Computed values

Compound; Space group; System; Method; Remark; Result; lab value
anatase-type SnO₂; -; (001) slab, t_film = 15.6 Å; PBEsol; doubtful: the k-mesh, or the interpolation on it, may be too coarse; work function φ 6.10 eV; SnO2 (P42/mnm): work function = 4.9 eV
TiNbGe₄; F222; (110) slab, t_film = 6.5 Å; r²SCAN; doubtful: it includes the strain energy of another functional's geometry; surface energy 1.39 J/m2; -